Within r²SCAN+rVV10 on rev-vdW-DF2 geometries, an ordered monolayer of the carboxylic acid C13H10O2 (R-COOH → RCOO* + H*, R = biphenyl-4-yl, H* on a surface anion) on clean α-Al2O3(0001) surface (1-molecule cell, 2.56 molecules/nm²) (remark: not checked against measurements) is found to have a reaction energy per molecule relative to the uncoated surface and gas-phase molecules (negative = favorable) of -2.84 eV.

Within r²SCAN+rVV10 on rev-vdW-DF2 geometries, an ordered monolayer of the alkyne C14H26 (R-C≡CH → RCC* + ½ H2, R = dodecyl) on bare Ru(0001) (4.54 molecules per nm², 2 per cell) (remark: not checked against measurements) is found to have a reaction energy per molecule relative to the uncoated surface and gas-phase molecules (negative = favorable) of -3.62 eV and a work function Φ of the uncoated substrate of 5.16 eV.

An ordered monolayer of the thiol C18H38S (R-SH → RS* + H*, R = octadecyl, H* on a surface anion) on bare rutile TiO2(110) (2-molecule cell, 5.23 molecules/nm²) was studied in BEEF-vdW on rev-vdW-DF2 geometries (remark: not checked against measurements; sensitive to the slab's thickness; not every molecule is bonded to the surface; protons moved, so the layer isn't quite the equation's product), where its reaction energy per molecule relative to the uncoated surface and gas-phase molecules (negative = favorable) equals -1.47 eV.

An ordered monolayer of the thiol C8H18S (R-SH → RS* + ½ H2, R = octyl) on clean Au(111) (1-molecule cell, 4.58 molecules/nm²) was studied in r²SCAN+rVV10 on rev-vdW-DF2 geometries (remark: not checked against measurements; without the metal adatoms that real thiolates bind; without the herringbone reconstruction), where its reaction energy per molecule relative to the uncoated surface and gas-phase molecules (negative = favorable) equals -1.24 eV.

Within optB88-vdW on rev-vdW-DF2 geometries, an ordered monolayer of the amine C18H39N (R-NH2 → RNH2*, R = octadecyl) on clean Cu(111) (1-molecule cell, 3.64 molecules/nm²) (remark: not checked against measurements) is found to have a reaction energy per molecule relative to the uncoated surface and gas-phase molecules (negative = favorable) of -2.69 eV.

Within r²SCAN+rVV10 on rev-vdW-DF2 geometries, an ordered monolayer of the carboxylic acid C11H5F17O2 (R-COOH → RCOO* + H*, R = 1H,1H,2H,2H-perfluorodecyl, H* on a surface anion) on bare (111)-oriented Cu2O surface (1-molecule cell, 1.61 molecules/nm²) (remark: not checked against measurements; a non-stoichiometric surface may be more stable; protons moved, so the layer isn't quite the equation's product; includes a rearrangement of the surface; the reference surface relaxed to a lower form) is found to have a reaction energy per molecule relative to the uncoated surface and gas-phase molecules (negative = favorable) of -2.40 eV.

Within optB88-vdW on rev-vdW-DF2 geometries, an ordered monolayer of the phosphonic acid C11H25O3P (R-PO(OH)2 → RPO3H* + ½ H2, R = undecyl) on bare TiN(100) (3.74 molecules per nm², 1 per cell) (remark: not checked against measurements) is found to have a reaction energy per molecule relative to the uncoated surface and gas-phase molecules (negative = favorable) of -4.45 eV.

An ordered monolayer of the sulfonic acid C10H5F17O3S (R-SO3H → RSO3* + H*, R = 1H,1H,2H,2H-perfluorodecyl, H* on a surface anion) on clean (001) surface of monoclinic WO3 (2-molecule cell, 3.69 molecules/nm²) was studied in r²SCAN+rVV10 on rev-vdW-DF2 geometries (remark: not checked against measurements; protons moved, so the layer isn't quite the equation's product), where its reaction energy per molecule relative to the uncoated surface and gas-phase molecules (negative = favorable) equals -2.34 eV.